We ran r2SCAN meta-GGA on an In atom (bonded to 6 O; 3.92 Å from the defect) at an O vacancy (charge 0; the missing O was bonded to 1 In and 3 Zn; nearest metals Zn at 1.6 Å, In at 1.7 Å, Zn at 1.8 Å, Zn at 2.8 Å and Zn at 3.3 Å) in amorphous InGaZnO4 (remark: such values missed their lab check, which had only other elements; a learned potential made the glass; includes a lasting rearrangement of the glass; the sign means little, as η is near 1) and found that its quadrupole coupling C_Q of ¹¹⁵In is -112 MHz and its field-gradient asymmetry η is 0.95.

We ran LAK on r2SCAN geometries on an In atom (with a share of the trapped electrons; neighbours O at 2.11, 2.23, 2.27 and 2.32 Å; nearest metal Zn at 2.53 Å; 2.53 Å from the defect) at interstitial H (charge -1; as a hydroxyl; nearest metals Zn at 2.3 Å, In at 2.5 Å, In at 2.6 Å, In at 2.6 Å and In at 2.8 Å) in amorphous indium gallium zinc oxide with an atomic ratio of In:Ga:Zn = 4:1:1 (remark: such values missed their lab check, which had only other elements; a learned potential made the glass; it may ionize in a larger cell; metals trap two of the electrons, and in HSE06 such forms are almost never as stable as charge +1) and found that its quadrupole coupling C_Q of ¹¹⁵In is -330 MHz and its field-gradient asymmetry η is 0.18.